{"compound": "Cl⁻ formation from gaseous Si₃Cl₈ by electron-induced ion-pair dissociation, leaving a rearranged SiCl₃SiCl₂SiCl₂⁺ fragment", "system": "parent molecule: octachlorotrisilane", "method": "r2SCAN-D4//ωB97X-D3(BJ)", "remark": "not checked against measurements", "0 K thermochemical threshold energy [eV]": 7.90}
{"compound": "gas-phase oxidative addition Mo(CH2CHCH2)Cp(CO) + H2O → MoH(CH2CHCH2)Cp(OH)(CO)", "method": "PW6B95-D3(BJ)//ωB97X-D3(BJ)", "remark": "the same calculation in ωB97M-V missed its lab check on transition metals' reaction enthalpies", "ΔH_r(T = 298 K) [kJ mol⁻¹]": -37.6}
{"compound": "short-circuited metal-ferroelectric-metal capacitor of P4mm PbTiO₃(001) with RuO₂-terminated SrRuO₃(001) as the metal", "system": "17 cation planes thick, ending in PbO, cubic perovskite SrRuO3 strained to fit the film, abrupt single-domain model, with Ba in place of all the outermost cations at its top interface, polarized away from the top interface", "method": "PBEsol on r2SCAN+rVV10 geometries", "remark": "not checked against measurements; sensitive to spin; a band edge is near the Fermi level in r2SCAN+rVV10, so carriers may spill into the film", "out-of-plane electric field in the film (negative when opposite to the polarization) [MV/cm]": -4.0}
{"compound": "gaseous Ti(OiPr)⁻", "system": "anion of: isopropoxotitanium", "method": "ωB97M-V//ωB97X-D3(BJ)", "spin multiplicity of the lowest electronic state": 3}
{"compound": "CH₂* → CH* + H* on Mo(111)", "method": "harmonic transition-state theory on r2SCAN+rVV10//rev-vdW-DF2", "remark": "the same calculation in rev-vdW-DF2 missed its lab check on barriers", "log10 of the rate constant of the forward reaction in s⁻¹ at 200 °C": 11.2, "log10 of the rate constant of the forward reaction in s⁻¹ at 300 °C": 11.5, "log10 of the rate constant of the forward reaction in s⁻¹ at 400 °C": 11.7, "300 °C reverse rate constant per site at unit coverages, log10(k/s⁻¹)": 5.8}
{"compound": "the reaction HCN* → CH* + N* on Ru(0001) precovered with 7.9 F per nm²", "system": "1.02 nm² cell", "method": "optB88-vdW//rev-vdW-DF2", "remark": "the same calculation in rev-vdW-DF2 missed its lab check on clean surfaces' barriers; the layer rearranges into a higher form than its reference, and a lower one may exist; the barrier may be too low, as DFT didn't follow the whole path", "transition-state energy relative to the adsorbed reactant [eV]": 0.89, "reverse reaction barrier with respect to separately adsorbed products [eV]": 2.13, "transition-state destabilisation relative to the clean surface, both energies referenced to the gas (positive = less stable) [eV]": 0.98}
{"compound": "fragmentation of adsorbed W(CH₂)(CH₃)₅ into W(CH₃)₅ and CH₂ adspecies on Si-terminated t-WSi₂(112)", "method": "RPBE//rev-vdW-DF2", "remark": "the surface itself rearranges; the barrier may be far too high, as the path may not begin at the reactant's lowest pose; no saddle, as the path falls straight to the products", "energy barrier of the proposed pathway from the adsorbed reactant [eV]": 0.98}
{"compound": "hydroxylated monoclinic HfO2(001), with 7.6 bridging OH per nm²", "system": "reacted Hf(NMe2)4 (turned into C8H25HfN4 (with H from the slab, on Hf and O)), coverage 0.95 per nm²", "method": "r2SCAN on r2SCAN+rVV10 geometries", "remark": "other products may be lower", "vacuum-level shift upon adsorption (vs. the adsorbate-free surface) [eV]": -0.91}
{"compound": "a-InZnO (In:Zn = 1:1)", "system": "O atom (bonded to 2 In and 2 Zn at 1.95 to 2.49 Å), pristine structure from quench run 4", "method": "HSE06 on r2SCAN geometries", "remark": "such values missed their lab check; a learned potential made the glass", "¹⁷O QCC (C_Q) [MHz]": -3.13}
{"compound": "bare RuAl(110)", "system": "I atom (bonded to 2 Ru of the surface) of reacted HI (split into I (on Ru) and H (on Ru)), coverage 1.00 per nm²", "method": "PBEsol ΔSCF on r2SCAN+rVV10 geometries", "remark": "its lab check passed, but had no case like this; other products may be lower", "I 3d5/2 core-level binding energy relative to E_F (calibrated against one experimental peak) [eV]": 619.57}
{"compound": "bare α-Al₂O₃ (0001) substrate", "system": "surface O atom (bonded to H and 3 Al; donating an H bond to O; 0.1 Å below the adsorbate-free surface's top heavy atom) beside reacted HCOOH (split into CHO2 (on Al) and H (on O)), surface coverage 0.73 nm⁻²", "method": "r2SCAN ΔSCF on r2SCAN+rVV10 geometries", "remark": "other products may be lower", "O 1s binding energy (referenced to the vacuum level of the adsorbate-free surface, calibrated to one measured line) [eV]": 537.21, "O 1s relative binding energy (substrate line set to zero) [eV]": 1.87, "initial-state contribution to the O 1s core-level shift relative to the substrate peak [eV]": 1.19, "final-state (screening) contribution to the O 1s binding energy shift from the substrate line [eV]": 0.68}
{"compound": "gaseous SnHF2", "system": "name: difluorohydridotin", "method": "PBE0-D3(BJ)//ωB97X-D3(BJ)", "remark": "not checked against measurements", "vertical ionisation energy (VIE) [eV]": 10.01, "first adiabatic ionization energy [eV]": 8.96, "vertical electron affinity [eV]": 2.37, "electron affinity (adiabatic) [eV]": 2.92, "VDE (anion) [eV]": 3.25}
{"compound": "aqueous cleavage of the Si-O bond of Si(C3H7)(OH)2-OSiH3 (a cluster model of a low-k film or a silane's monolayer) by F⁻", "system": "3 added explicit waters, c(etchant) = 1 mol/L, along the associative path", "method": "LC-ωPBE-D3(BJ)/SMD//B3LYP-D4", "remark": "this method missed its lab check; the change with temperature is unreliable", "log10 of the Eyring rate constant per bond (s⁻¹) at 80 °C and 1 M etchant": -0.4}
{"compound": "O-covered TiN(111) (1 ML O in the sites the next N layer would occupy), 1/3 of the O carrying H", "system": "reaction C5H13O3Si* + H* → C5H14O3Si at a full inhibitor layer of trimethoxy(propyl)silane (bound by Si(nPr)(OMe)3 + H* → SiC5H13O2* + CH4O; 1.8 per nm²), A = 1.62 nm² per cell", "method": "rev-vdW-DF2//r2SCAN+rVV10", "remark": "r2SCAN+rVV10 missed its lab check on layers' densities and losses", "activation barrier [eV]": 1.73, "energy of reaction to the adsorbed products [eV]": 1.66, "reaction energy to the separated products [eV]": 3.22, "desorption energy E_des of the gas-phase product [eV]": 1.56}
{"compound": "amorphous Si₃N₄ surface with 4.3 NH₂ nm⁻² and 4.3 NH nm⁻²", "system": "reaction N-H* + Ru(tmm)(CO)3 → N-Ru(CO)3(tmm·H)* (Ru(tmm)(CO)3 = tricarbonyl(trimethylenemethane)ruthenium) at a full inhibitor layer of pivalic acid (bound by tBuCOOH + NH2* → C5H9O2* + NH3; 3.4 per nm²), less one molecule per cell,, 1.16 nm² slab cell, gas phase at 10 Pa", "method": "transition-state theory on rev-vdW-DF2//r2SCAN+rVV10", "remark": "not checked against measurements; from a constrained structure, not a true saddle; its edge-sharing tetrahedra may be unusually reactive; one patch of a glass that a learned potential made; the slab has a lower form; with estimated vibrations", "lg(k/s⁻¹) for the reaction starting from the adsorbed state, 250 °C": -9.3}
{"compound": "otherwise clean Si(001)-2×1, with one P atom in the nearest like top site that isn't bonded to the site", "system": "reaction SiH2Cl* → SiHCl* + H* (decomposition of an adsorbed fragment; the group's H moves to a surface Si atom that is three or more bonds from its site, and its Si atom bonds to a surface Si atom that is two bonds from its site) at the two atoms of one dimer (Si-SiH2Cl and Si-Cl), 2.36 nm² cell", "method": "r2SCAN+rVV10", "remark": "this method missed its lab check on barriers; a bare dimer is flat rather than buckled in some state; a lower path may exist; its electronic state is in doubt", "activation energy [eV]": 0.88, "energy barrier of the reverse step [eV]": 1.60}
{"compound": "α-quartz silicon dioxide", "system": "N_O-Fᵢ pair, charge -1, spin 1/2, about C1 symmetry, nucleus: Si with 3 O at 1.66 to 1.72 Å, 1 F at 1.72 Å and 1 N at 1.73 Å, 1.73 Å from the atom with the most spin", "method": "DD-PBE0 on HSE06 geometries", "remark": "the isotropic part lacks core polarization", "²⁹Si a_iso [MHz]": 35.8, "²⁹Si anisotropic hyperfine parameter b (with A∥ = a + 2b) [MHz]": -0.90}
{"compound": "NiCp(NO) adsorbed on Al/Ni-terminated NiAl(110)", "method": "rev-vdW-DF2", "r_max(C–C), adsorbate-internal bonds [Å]": 1.44, "d(Ni–N) in the adsorbate [Å]": 1.84, "d(N–O) in the adsorbate [Å]": 1.42}
{"compound": "otherwise clean Si(001)-2×1 in which one Ge atom sits in the nearest like top site that has no bond to the site", "system": "reaction SiH2Cl* → SiHCl* + H* (decomposition of an adsorbed fragment; the group's H moves to a surface Si atom that is three or more bonds from its site, and its Si atom bonds to a surface Ge atom that is two bonds from its site) at the two atoms of one dimer (Si-SiH2Cl and Si-Cl), A = 2.36 nm² per surface cell", "method": "HSE06-D3(BJ)//r2SCAN+rVV10", "remark": "r2SCAN+rVV10 missed its lab check on barriers; a bare dimer is flat rather than buckled in some state; a spin crossing wasn't calculated; a structure isn't fully relaxed", "activation energy [eV]": 0.98, "energy barrier of the reverse step [eV]": 1.37}
{"compound": "BBr₃* → BBr₂* + Br* on W(110)", "method": "rev-vdW-DF2", "remark": "the saddle is mainly another motion than the bond's breaking", "B–Br distance in the transition state, breaking bond [Å]": 1.89, "TS imaginary mode frequency with a frozen slab (absolute value) [cm^-1]": 25, "q_ads(TS), net Bader charge [e]": -0.09, "ZPE(TS) − ZPE(reactant state) [eV]": -0.01}
{"compound": "dimerized Si(100)-(2×1) slab with one Si–OH and one Si–H bond per dimer (all Si–OH on the same side of the row)", "system": "band of the Si-O stretch of OH bonded to Si (2 modes per cell) at the reacting site before the step O-H* + HfCl4 → O-HfCl3* + HCl, in-plane cell area of 1.2 nm²", "method": "r2SCAN+rVV10", "remark": "not checked against measurements; this method's intensities are noisy on Si and Ge, and weak ones by twofold or more", "out-of-plane IR intensity per cell [km/mol]": 130}
{"compound": "an isolated pair of neutral Be and Mn atoms", "system": "lowest electronic state found, positive if the Mn end is positive", "method": "scalar-relativistic r2SCAN", "electric dipole moment at an internuclear distance of 0.35 Å [D]": 2.21, "electric dipole moment at an internuclear distance of 0.4 Å [D]": 2.21, "electric dipole moment at an internuclear distance of 0.45 Å [D]": 2.24, "electric dipole moment at an internuclear distance of 0.5 Å [D]": 2.31, "electric dipole moment at an internuclear distance of 0.6 Å [D]": 2.49, "electric dipole moment at an internuclear distance of 0.7 Å [D]": 2.61}
{"compound": "reduced-density amorphous InGaZnO₄ (ρ = 5.24 g cm⁻³)", "system": "O atom (bonded to 2 Ga and 1 Zn; 1.68 Å from the defect) at interstitial H (charge +1; as a hydroxyl; nearest metals Ga at 2.5 Å, Ga at 2.6 Å, Zn at 2.6 Å, In at 2.7 Å and Ga at 2.9 Å)", "method": "HSE06 on r2SCAN geometries", "remark": "such values missed their lab check; a learned potential made the glass", "¹⁷O QCC (C_Q) [MHz]": 4.82}
{"compound": "polar Pca2₁ phase of HfO₂ with 12.5 cat.% Sc and compensating vacancies on 3.12% of O sites", "system": "(001) epitaxial film, +2% biaxial strain, alloy modeled by one Hf₂₈Sc₄O₆₂ SQS", "method": "r2SCAN+rVV10", "calculated density [g/cm³]": 9.409, "effective IR-active phonon frequency [cm^-1]": 279}
{"compound": "cyclo[C(CHCH₂)CCCHCH]* → cyclo[C(CHCH)CCCHCH]* + H* on the Si-terminated (111) surface of NiSi₂", "method": "RPBE//rev-vdW-DF2", "remark": "not checked against measurements", "reaction energy relative to isolated adsorbed species, without coadsorbate interactions [eV]": 0.07}
{"compound": "gaseous Cr(OH)", "system": "name: hydroxochromium", "method": "B2GP-PLYP-D3(BJ)//ωB97X-D3(BJ)", "remark": "not checked against measurements", "vertical ionisation energy (VIE) [eV]": 7.56, "first adiabatic ionization energy [eV]": 7.47, "vertical electron affinity [eV]": 0.67, "electron affinity (adiabatic) [eV]": 0.70, "VDE (anion) [eV]": 0.73}
{"compound": "amorphous multicomponent oxide with In, Ga and Zn cations in a mole ratio of 4:1:1", "system": "O atom (bonded to 2 In and 2 Zn; to 2 In and 1 Zn without the defect; 3.14 Å from the defect) at interstitial H (charge -1; as a hydroxyl; nearest metals In at 2.6 Å, In at 2.6 Å, Zn at 2.7 Å, In at 2.8 Å and In at 2.8 Å)", "method": "HSE06 on r2SCAN geometries", "remark": "such values missed their lab check; a learned potential made the glass; metals trap two of the electrons, and in HSE06 such forms are almost never as stable as charge +1", "¹⁷O QCC (C_Q) [MHz]": 3.28}
{"compound": "CH₂CCHCH* → CH₂CCHC* + H* on Ir(111)", "method": "optB88-vdW//rev-vdW-DF2", "remark": "not checked against measurements", "reaction energy relative to isolated adsorbed species, without coadsorbate interactions [eV]": 0.04}
{"compound": "clean Cu(111)", "system": "reaction RuO4 → RuO3* + O* at a full inhibitor layer of butanethiol (bound by BuSH → C4H9S* + ½ H2; 6.1 per nm²), 1.48 nm² slab cell, gas phase at 10 Pa", "method": "transition-state theory on r2SCAN+rVV10", "remark": "not checked against measurements; from a constrained structure, not a true saddle; includes a rearrangement of the surface; the adsorbed precursor is ionized, so this holds only at about one per cell; the inhibitors move aside, over an unknown barrier; the top may be a constrained point on the way into the layer; with estimated vibrations", "log10 of the net rate per site in s⁻¹ at 150 °C, for this reaction in the absence of competing ones": -2.8, "log10 of the net rate per site in s⁻¹ at 250 °C, for this reaction in the absence of competing ones": -2.1, "log10 of the net rate per site in s⁻¹ at 350 °C, for this reaction in the absence of competing ones": -1.5}
{"compound": "a-InZnO (In:Zn = 1:5)", "system": "Zn atom (bonded to 4 O; 2.58 Å from the defect) at interstitial H (charge -1; as a hydroxyl; nearest metals Zn at 2.4 Å, Zn at 2.4 Å, Zn at 2.6 Å, Zn at 2.8 Å and Zn at 2.9 Å)", "method": "DFT (r2SCAN)", "remark": "not checked against measurements; a learned potential made the glass; it may ionize in a larger cell; metals trap two of the electrons, and in HSE06 such forms are almost never as stable as charge +1; includes a lasting rearrangement of the glass; without the cell's charged background, about 0.2 eV higher per unit of positive charge; with the core hole its sign may differ", "initial-state Zn 1s binding energy relative to the average for zinc in the defect-free film [eV]": 0.20, "initial-state ΔBE(Zn 1s) vs. the same atom without the defect [eV]": 0.09}
{"compound": "an extra Mg atom in amorphous WN", "system": "relaxed from the largest voids, mean over sites", "method": "RPBE on r2SCAN geometries", "remark": "the same calculation in r2SCAN missed its lab check; a learned potential made the glass; the glass settled further at some sites; other atoms move most in some hops; single hops understate the barrier to diffusion", "activation energy of the lowest-barrier elementary jump [eV]": 1.64, "saddle-point energy of the lowest-barrier hop relative to bulk Mg [eV]": 0.75}
{"compound": "a-GaZnO (Ga:Zn = 5:1)", "system": "Ga atom (bonded to 5 O; 3.60 Å from the defect) at interstitial H (charge -1; as H on metal; nearest metals Ga at 1.6 Å, Ga at 2.4 Å, Ga at 2.9 Å, Ga at 3.0 Å and Zn at 3.1 Å)", "method": "DFT (r2SCAN)", "remark": "such values missed their lab check; a learned potential made the glass; usually not the lowest form at this charge", "gallium-71 quadrupolar coupling C_Q [MHz]": 13.3, "electric-field-gradient (EFG) asymmetry η": 0.76}